## NiS2O7 (P21, no. 4)
r²SCAN+U results
total magnetic moment per atom: 0.0 μB/atom